{"formula": "Mo9Tl2S11", "sg": "R-3", "xc": "r2SCAN meta-GGA", "Tl 6s partial density of states at the Fermi level per eV per Tl atom": 0.022, "Tl 6p partial density of states at the Fermi level per eV per Tl atom": 0.052, "Mo 4d partial density of states at the Fermi level per eV per Mo atom": 0.61, "S 3p partial density of states at the Fermi level per eV per S atom": 0.22}
{"formula": "Co2Tb3Ge3", "sg": "Cmcm", "xc": "r2SCAN meta-GGA", "Tb 5d partial density of states at the Fermi level per eV per Tb atom": 0.30, "Co 3d partial density of states at the Fermi level per eV per Co atom": 0.52, "Ge 4s partial density of states at the Fermi level per eV per Ge atom": 0.011, "Ge 4p partial density of states at the Fermi level per eV per Ge atom": 0.16}
{"formula": "AgAu", "sg": "I41/amd", "xc": "r2SCAN meta-GGA", "Ag 4d partial density of states at the Fermi level per eV per Ag atom": 0.046, "Au 5d partial density of states at the Fermi level per eV per Au atom": 0.067}
{"formula": "La2ZnIn3", "sg": "Cm", "xc": "r2SCAN meta-GGA", "La 5d partial density of states at the Fermi level per eV per La atom": 0.59, "La 4f partial density of states at the Fermi level per eV per La atom": 0.065, "Zn 3d partial density of states at the Fermi level per eV per Zn atom": 0.007, "In 5s partial density of states at the Fermi level per eV per In atom": 0.024, "In 5p partial density of states at the Fermi level per eV per In atom": 0.16}
{"formula": "Y2Ga3Sn", "sg": "Pmm2", "xc": "r2SCAN meta-GGA", "Y 4d partial density of states at the Fermi level per eV per Y atom": 0.61, "Ga 4s partial density of states at the Fermi level per eV per Ga atom": 0.016, "Ga 4p partial density of states at the Fermi level per eV per Ga atom": 0.13, "Sn 5s partial density of states at the Fermi level per eV per Sn atom": 0.011, "Sn 5p partial density of states at the Fermi level per eV per Sn atom": 0.11}
{"formula": "Cd2Sm", "sg": "P6/mmm", "xc": "r2SCAN meta-GGA", "Sm 5d partial density of states at the Fermi level per eV per Sm atom": 1.35, "Cd 4d partial density of states at the Fermi level per eV per Cd atom": 0.014}
{"formula": "Al6Ga2Sc", "sg": "C2/m", "xc": "r2SCAN meta-GGA", "Sc 3d partial density of states at the Fermi level per eV per Sc atom": 0.90, "Ga 4s partial density of states at the Fermi level per eV per Ga atom": 0.064, "Ga 4p partial density of states at the Fermi level per eV per Ga atom": 0.29, "Al 3p partial density of states at the Fermi level per eV per Al atom": 0.26}
{"formula": "AlAgLa2", "sg": "Pmm2", "xc": "r2SCAN meta-GGA", "La 5d partial density of states at the Fermi level per eV per La atom": 0.98, "La 4f partial density of states at the Fermi level per eV per La atom": 0.13, "Ag 4d partial density of states at the Fermi level per eV per Ag atom": 0.087, "Al 3p partial density of states at the Fermi level per eV per Al atom": 0.52}
{"formula": "Zr4As3", "sg": "I-43d", "xc": "r2SCAN meta-GGA", "Zr 4d partial density of states at the Fermi level per eV per Zr atom": 0.90, "As 4s partial density of states at the Fermi level per eV per As atom": 0.011, "As 4p partial density of states at the Fermi level per eV per As atom": 0.13}
{"formula": "AgCuLaCa", "sg": "F-43m", "xc": "r2SCAN meta-GGA", "Ca 3d partial density of states at the Fermi level per eV per Ca atom": 0.47, "La 5d partial density of states at the Fermi level per eV per La atom": 1.25, "La 4f partial density of states at the Fermi level per eV per La atom": 0.15, "Cu 3d partial density of states at the Fermi level per eV per Cu atom": 0.086, "Ag 4d partial density of states at the Fermi level per eV per Ag atom": 0.050}
{"formula": "Ga4AgIrSc2", "sg": "Amm2", "xc": "r2SCAN meta-GGA", "Sc 3d partial density of states at the Fermi level per eV per Sc atom": 0.72, "Ir 5d partial density of states at the Fermi level per eV per Ir atom": 0.40, "Ag 4d partial density of states at the Fermi level per eV per Ag atom": 0.060, "Ga 4s partial density of states at the Fermi level per eV per Ga atom": 0.022, "Ga 4p partial density of states at the Fermi level per eV per Ga atom": 0.24}
{"formula": "Ti6Si2S", "sg": "P-62m", "xc": "r2SCAN meta-GGA", "Ti 3d partial density of states at the Fermi level per eV per Ti atom": 0.85, "Si 3p partial density of states at the Fermi level per eV per Si atom": 0.13, "S 3p partial density of states at the Fermi level per eV per S atom": 0.051}
{"formula": "CaIr2Si2", "sg": "P4/nmm", "xc": "r2SCAN meta-GGA", "Ca 3d partial density of states at the Fermi level per eV per Ca atom": 0.33, "Ir 5d partial density of states at the Fermi level per eV per Ir atom": 0.37, "Si 3p partial density of states at the Fermi level per eV per Si atom": 0.34}
{"formula": "Ni10MgSc", "sg": "Pmmm", "xc": "r2SCAN meta-GGA", "Sc 3d partial density of states at the Fermi level per eV per Sc atom": 0.27, "Ni 3d partial density of states at the Fermi level per eV per Ni atom": 0.77}
{"formula": "Zn5Cu4Rh", "sg": "P4/mmm", "xc": "r2SCAN meta-GGA", "Rh 4d partial density of states at the Fermi level per eV per Rh atom": 0.45, "Cu 3d partial density of states at the Fermi level per eV per Cu atom": 0.068, "Zn 3d partial density of states at the Fermi level per eV per Zn atom": 0.009}
{"formula": "InZnY2", "sg": "P4/mmm", "xc": "r2SCAN meta-GGA", "Y 4d partial density of states at the Fermi level per eV per Y atom": 1.10, "Zn 3d partial density of states at the Fermi level per eV per Zn atom": 0.021, "In 5s partial density of states at the Fermi level per eV per In atom": 0.029, "In 5p partial density of states at the Fermi level per eV per In atom": 0.22}